Computed values

According to HSE06 ΔSCF on r2SCAN geometries, the S–S complex (S_O–S_O) in m-HfO2 (charge +2, on the O site with 3 Hf at 2.04 to 2.14 Å, atom: Hf with 6 O at 2.01 to 2.86 Å and 2 S at 2.42 to 2.49 Å, 2.4 Å from the defect) (remark: such values missed their lab check, which had only other elements; the frozen core may make Hf's shifts 10 to 20% too large) has a binding-energy shift of the Hf 4f photoemission peak from its position in the defect-free material of 0.16 eV.